DFT results

Al₂O₃, Al recoil, corundum, CN = 6 (O), 190 atoms, 0 K, PKA direction [1 -0.81 -0.19 -0.49], 39° off a PKA-to-ligand vector, impact parameter b = 0.7 Å to Al 3.1 Å ahead by r²SCAN molecular dynamics (remark: this method missed its lab check in oxides; there may be one vacancy fewer) → TDE for Frenkel pair production (PKA or any other atom) 53.8 eV